With GGA-PBEsol, we obtain for Ru_Ni at the CSL interface between NiAl(110) and bcc Ta(110) (one solute atom per 0.70 nm², matched at 2:3 surface cells, rotated by 0°, Ta strained by 0.1% and 0.1%) (remark: the same calculation in r2SCAN missed its lab check; an idealized interface, with no sites tried inside the Ta; the conductor would break within itself first) a solute-induced change in the work of separation per solute atom in the Rice-Wang model, solute on the NiAl side after fracture (negative = embrittling) of 0.24 eV.
With GGA-PBEsol, we obtain for Co at the coincidence interface of Mo(110) with Ti(0001) (one solute atom per 1.05 nm², matched at 15:14 surface cells, rotated by 0.4°, Ti strained by 1.4% and -0.6%) (remark: the same calculation in r2SCAN missed its lab check; an idealized interface, with no sites tried inside the Ti; the partner has distorted) a Rice-Wang change in work of separation per solute atom, solute on the Ti fracture surface (negative if embrittling) of 1.06 eV.
With RPBE, we obtain for P substituting for Ni at the coincidence interface of Pnma NiSi(010) with Ta-terminated WC-type TaN(0001) (one solute atom per 1.42 nm², matched at 5:19 surface cells, rotated by 7.4°, TaN strained by 3.5% and -3%) (remark: the same calculation in r2SCAN missed its lab check; an idealized interface, with no sites tried inside the TaN; the conductor would break within itself first) a solute-induced change in the work of separation per solute atom in the Rice-Wang model, solute on the TaN side after fracture (negative = embrittling) of -2.05 eV.
Calculations on Pd at the Cu(001)/TiN(001) coincidence interface (one solute atom per 0.83 nm², matched at 13:9 surface cells, rotated by 33.7°, TiN strained by 1.5% and 1.5%) with RPBE (remark: the same calculation in r2SCAN missed its lab check; an idealized interface, with no sites tried inside the TiN) yield a Rice-Wang change in work of separation per solute atom, solute on the Cu fracture surface (negative if embrittling) of 0.25 eV.
Calculations on P substituting for Al at the coincidence interface of Al-terminated θ-CuAl2(001) with N-terminated WC-type TaN(0001) (one solute atom per 1.08 nm², matched at 3:15 surface cells, rotated by 15°, TaN strained by 0.1% and -3.7%) with GGA-PBEsol (remark: the same calculation in r2SCAN missed its lab check; an idealized interface, with no sites tried inside the TaN; may depend strongly on the coverage; the conductor would break within itself first; the fracture surfaces are metastable) yield a solute-induced change in the work of separation per solute atom in the Rice-Wang model, solute on the CuAl2 side after fracture (negative = embrittling) of -0.83 eV.
Calculations on Ag replacing Al at the (211) twin in θ CuAl2 (one solute atom per 0.74 nm²) with r²SCAN (remark: not checked against measurements) yield a Δ(2γ_int) per solute atom in the Rice-Wang model, solute at its most stable site on either fracture surface (negative = embrittling) of -0.27 eV, a change in work of separation per unit area (solute at its most stable site on either fracture surface) of -0.06 J/m2 and a fracture-surface segregation energy, lowest over the sites of both surfaces, relative to substitutional solute in bulk CuAl2 (negative = attractive) of -0.65 eV.
With r²SCAN, we obtain for B at the Rh(111)/Ti(0001) coincidence interface (one solute atom per 1.00 nm², matched at 16:13 surface cells, rotated by 13.9°, Ti strained by 1.6% and 1.6%) (remark: this method missed its lab check; an idealized interface, with no sites tried inside the Ti; a lower structure may exist; a lower, rearranged form on a fracture surface isn't counted; the conductor would break within itself first) a Rice-Wang change in work of separation per solute atom, solute on the Rh fracture surface (negative if embrittling) of -0.10 eV and a Δ(2γ_int), solute on the Rh fracture surface of -0.02 J/m2.
Calculations on S at the (21-31) twin boundary in hcp Ru (one solute atom per 0.93 nm²) with RPBE (remark: only its sign in r2SCAN was checked against measurements) yield a Rice-Wang ΔW_sep per solute, no solute migration to a better surface site after cleavage (< 0 embrittling) of -2.34 eV.
With RPBE, we obtain for Br at the Σ3 (111)[1-10] symmetric tilt grain boundary in bcc Mo (one solute atom per 0.69 nm²) (remark: only its sign in r2SCAN was checked against measurements) a Rice-Wang ΔW_sep per solute, no solute migration to a better surface site after cleavage (< 0 embrittling) of -4.53 eV.
Calculations on boron at the coincidence-lattice interface between the (0001) face of Ru and the (001) face of TiN (one solute atom per 1.01 nm², matched at 16:11 surface cells, rotated by 4.3°, TiN strained by 3.1% and -0.2%) with r²SCAN (remark: this method missed its lab check; an idealized interface, with no sites tried inside the TiN) yield a Rice-Wang change in work of separation per solute atom, solute on the Ru fracture surface (negative if embrittling) of 0.35 eV and a Δ(2γ_int), solute on the Ru fracture surface of 0.06 J/m2.
Calculations on interfacial Ta in the Rh(111)/N-TiN(111) coincidence interface (N-terminated TiN) (one solute atom per 1.00 nm², matched at 16:13 surface cells, rotated by 13.9°, TiN strained by -0.4% and -0.4%) with RPBE (remark: the same calculation in r2SCAN missed its lab check; an idealized interface, with no sites tried inside the TiN) yield a solute-induced change in the work of separation per solute atom in the Rice-Wang model, solute on the TiN side after fracture (negative = embrittling) of 0.99 eV.
Calculations on Mn at the coincidence-site interface formed by Ru(0001) and wurtzite-type AlN(000-1) with N termination (one solute atom per 0.76 nm², matched at 4:3 surface cells, rotated by 30°, AlN strained by 0.5% and 0.5%) with RPBE (remark: the same calculation in r2SCAN missed its lab check; an idealized interface, with no sites tried inside the AlN; includes a transfer of charge that parted faces wouldn't have) yield a solute-induced change in the work of separation per solute atom in the Rice-Wang model, solute on the AlN side after fracture (negative = embrittling) of -1.58 eV.
With r²SCAN, we obtain for CoSi2(111)/wurtzite AlN(000-1) coincidence interface with Si and N terminations respectively, Sb on a Si site (one solute atom per 1.10 nm², matched at 9:13 surface cells, rotated by 13.9°, AlN strained by 0.7% and 0.7%) (remark: this method missed its lab check; an idealized interface, with no sites tried inside the AlN; the conductor would break within itself first) a solute-induced change in the work of separation per solute atom in the Rice-Wang model, solute on the CoSi2 side after fracture (negative = embrittling) of -1.28 eV and a solute effect on work of separation, ΔW_sep per unit area, solute on the CoSi2 cleavage surface of -0.19 J/m2.
With RPBE, we obtain for Ti at the coincidence interface of Ru(0001) with N-terminated WC-type TaN(0001) (one solute atom per 1.01 nm², matched at 16:13 surface cells, rotated by 13.9°, TaN strained by 2.2% and 2.2%) (remark: the same calculation in r2SCAN missed its lab check; an idealized interface, with no sites tried inside the TaN; the fracture surfaces are metastable) a solute-induced change in the work of separation per solute atom in the Rice-Wang model, solute on the TaN side after fracture (negative = embrittling) of -0.39 eV.
Calculations on substitutional Cl on the Sc sublattice at the Al3Sc(111)/Si-terminated 3C-SiC(111) coincidence interface (one solute atom per 1.16 nm², matched at 4:13 surface cells, rotated by 13.9°, SiC strained by 4.1% and 4.1%) with r²SCAN (remark: this method missed its lab check; an idealized interface, with no sites tried inside the SiC; the conductor would break within itself first) yield a solute-induced change in the work of separation per solute atom in the Rice-Wang model, solute on the Al3Sc side after fracture (negative = embrittling) of -0.82 eV and a solute effect on work of separation, ΔW_sep per unit area, solute on the Al3Sc cleavage surface of -0.11 J/m2.
With r²SCAN, we obtain for interstitial F at the coincidence interface of C54 TiSi2(001) with Si-terminated 3C-SiC(111) (one solute atom per 0.59 nm², matched at 3:7 surface cells, rotated by 10.7°, SiC strained by 1.6% and 1%, with a the shortest axis and c the longest) (remark: this method missed its lab check; an idealized interface, with no sites tried inside the SiC; may depend strongly on the coverage) a solute-induced change in the work of separation per solute atom in the Rice-Wang model, solute on the TiSi2 side after fracture (negative = embrittling) of -2.56 eV and a solute effect on work of separation, ΔW_sep per unit area, solute on the TiSi2 cleavage surface of -0.70 J/m2.